Calculated properties

scalar-relativistic CCSD(T) predicts that a two-atom system of uncharged Ni and Y in free space (pair energy minus the sum of the isolated-atom energies, lowest state found) (remark: not checked against measurements; less sure, as one determinant describes the pair poorly) has a pair potential V(r) at r = 1 Å of 103.0 eV, a pair potential V(r) at r = 1.1 Å of 62.09 eV and a pair potential V(r) at r = 1.2 Å of 37.06 eV.

r2SCAN+rVV10 predicts that dichlorobis(cyclopentadienyl)hafnium adsorbed on amorphous Ta2O5 with 4.7 OH per nm² (1.27 nm² cell) (remark: one patch of a glass that a learned potential made; the slab has a lower form) has a dipole moment change per cell upon adsorption (positive end outward = positive) of 0.00 e Å, a zero-point energy correction to the adsorption energy of 0.03 eV and an adsorption entropy from harmonic vibrational frequencies at 250 °C and 1 bar of -201 J/(mol K).

r2SCAN + Boltzmann transport with a constant mean free path gives cubic Laves phase YIr2 (r2SCAN-optimized geometry) (remark: this method missed its lab check; the mean Hall coefficient's sign depends on the scattering that is assumed) a normal Hall coefficient at 295 K (low field, negative for n-type conduction) of 6.89 ×10⁻¹⁰ m³/C.

r2SCAN meta-GGA predicts that polar orthorhombic (Pca21) Hf0.5Zr0.5O2 with Al on 6.25% of the cation sites and compensating vacancies on 1.56% of the O sites ((111) film at 0% biaxial strain, one quasi-random Hf15Zr15Al2O63 cell, single domain, axis 1 the long one and 3 along the polarization as counted from fluorite) (remark: not checked against measurements) has an elastic constant C44 of 73 GPa, an elastic constant C55 of 56 GPa and an elastic constant C66 of 96 GPa.

PBE0-D3(BJ)/SMD//B3LYP-D4 predicts that Si–O hydrolysis of SiGe oxide by liquid water (cluster model: SiF3-OGe(OH)3) (microsolvated by 3 additional waters, in pure water, associative channel) (remark: this method missed its lab check; the change with temperature is unreliable) has a log10 of the Eyring rate constant per bond (s⁻¹) in pure water at 80 °C of 7.2 and a log10 of the Eyring rate constant per bond (s⁻¹) in pure water at 160 °C of 6.5.

rev-vdW-DF2//r2SCAN+rVV10 gives MoCl5 adsorbed on a full inhibitor layer of pyridine (bound by pyridine → C5H4N* + H*; 3.8 per nm²) on clean TiSi2(001) with the C54 structure (1.57 nm² periodic slab model) (remark: not checked against measurements; the slab has a lower form) an energy of molecular adsorption, with negative values meaning bound of -2.24 eV.

r2SCAN+rVV10 with HSE06 band edges predicts that a Mo substitutional on Al (MoAl) in In3AlAs4 in P-43m, cubic (alloy with ordered site occupancies, growth conditions best suited to forming the defect, μ_Mo − μ_Mo(elemental) = -0.35 eV, μ_Al − μ_Al(elemental) = -0.92 eV) (remark: not checked against measurements) has an energy of formation for net charge +3 with the electron chemical potential at the VBM of 2.11 eV, an energy of formation for net charge +1 with the electron chemical potential at the VBM of 1.42 eV and a formation energy with the Fermi level at midgap of 1.94 eV.

HSE06 on r2SCAN geometries gives an extra Co atom in porous organosilicate glass (SiCOH) with two methyl groups to three Si (Fermi level at mid-gap) (remark: not checked against measurements; the glass is a bond-switching model; a higher charge may be more stable) a stable charge state q of 1 e.